First-principles data

SrCu2Te2 [P-3m1]
functional: r2SCAN+rVV10
magnetic moment: 0.00 μB/atom

BaCu3PSe5 [P1]
functional: r²SCAN
formation energy per atom: -0.65 eV atom⁻¹